{"compound": "FeO4V-IV", "system": "neutral oxygen interstitial (O(i)), 24-atom supercell, referenced to the pure elements", "method": "r²SCAN", "remark": "not the ground state", "formation energy [eV]": 2.54}
{"compound": "CuGa3Pt2", "space_group": "R-3c", "system": "neutral platinum vacancy defect (VPt), 24-atom supercell, referenced to the pure elements", "method": "GGA-PBEsol", "formation energy [eV]": 2.29}